Computed values

Within r²SCAN on r²SCAN+rVV10 geometries, a t-Hf0.5Zr0.5O2 (101) slab in vacuum (P42/nmc, 6 cation layers) (indexing cell 3.6 × 3.6 × 5.2 Å, Hf–Zr alternating-plane order, bare faces, 2 Sc-for-Hf and 1 O vacancy per 45 Å² cell, dopants in the surface cation layer) (remark: not checked against measurements; the doped film is only metastable) is found to have a solution energy of Sc taking up bixbyite Sc2O3 and giving off monoclinic HfO2 of -0.163 eV per Sc and a doping-induced shift of the dopant-side vacuum level relative to the far-side vacuum level of -0.22 eV.